Calculated properties

| compound | space group | system | theory | remark | result |
|---|---|---|---|---|---|
| CoFe₃Mn (110) surface | Imm2, orthorhombic | 4.0 Å thick film | HSE | doubtful | electron work function 4.73 eV |
| iron indium selenide | I4̄2m, tetragonal | - | GGA-PBEsol | without LO-TO splitting | highest optical phonon frequency at Γ 244 1/cm |